DFT results

PET-OMat-S (machine-learned potential) predicts that W substituting for Ta in TaMo3 (space group P4/nmm) (1 in 8) has a substitution energy E_sub of 0.42 eV.
HSEsol gives an atomically thin sheet of InAlSe3 (remark: doubtful) an E_vac − E_CBM of 5.01 eV.
r²SCAN+rVV10 gives TiMo2NbTe3Se5 (space group Pm, no. 6) a density of 6.571 g/cm3, a mean nearest-neighbour distance of 2.591 Å, a cell parameter a of 6.058 Å, a cell parameter along the b axis of 3.424 Å, a length of lattice vector c of 13.53 Å and a lattice parameter β (conventional cell) of 90.88 deg.
r²SCAN+rVV10 predicts that NaRhF6 (001) (space group Fm-3m, no. 225) (12.5 Å thick film) (remark: doubtful: the run may have ended in a false, metastable or unconverged electronic or spin state) has an E_vac − E_F of 7.94 eV.
DFT-PBEsol predicts that Pb6SbSnS8 (space group P1) (far pair) has a theoretical occupied-unoccupied gap of 0.000 eV.
DFT-HSE06 gives Au4In (100) (space group I4/m, no. 87) (13.2 Å thick film) (remark: doubtful: the cells may differ in a second way, such as a distortion that only some of them made, so their differences needn't come from the stated change) an E_vac − E_F of 4.49 eV.
mBEEF predicts that CaYAgS3 (100) (space group P21/m, no. 11) (21.9 Å thick film) has a theoretical E_gap of 1.25 eV.
OFR2 predicts that a La dopant on an Yb site (La_Yb) in ytterbium(II) bromide (YbBr2) (space group Pbcn, no. 60) (1 in every 8 substituted) (remark: doubtful: a missing or small moment may come from starting with too little spin, or none; 4f levels left out) has a theoretical largest E_g near the Fermi energy of 4.489 eV and a theoretical occupied-unoccupied gap of 0.000 eV.
DFT-r2SCAN predicts that a Co dopant on a Ti site (Co_Ti) in cubic strontium titanate (space group Pm-3m, no. 221) (1 in every 8 substituted) (remark: doubtful) has a relative change in volume per atom of -0.361 %.
MACE-MPA-0 (machine-learned potential) gives the neutral Si vacancy (V_Si) (site 2 of 4) in Ti5Nb5Si6 (space group Cm, no. 8) (48-atom simulation cell, with respect to the elemental phases) an E_form of 3.63 eV.
DFT-r2SCAN gives the (10-10) surface of Ti2Rh3Cu (space group P-3m1) (7.4 Å film) an E_vac − E_F of 4.08 eV.
DFT-r2SCAN gives CoAl3 (space group P42/mnm, no. 136) an atomic volume of 15.0 A^3/atom.